Computed values

CuCl₃ (C2/m, monoclinic); r2SCAN+D4; total magnetic moment per atom: 0.00 Bohr magnetons per atom
LiNbO3-type ZnSnO3 (R3c), +1% biaxial strain in the (11-20) plane; DFT-PBEsol; strain energy per atom: 1.961 meV per atom; average in-plane normal stress (+ tensile, − compressive): 2.751 GPa